Calculated properties

the gas-phase reaction Al(nPr)3 → Al(nPr)2 + nPr was studied in ωB97M(2)//PBE0-D3(BJ) (remark: not checked against measurements), where its bond dissociation enthalpy at 298 K equals 333.7 kJ/mol.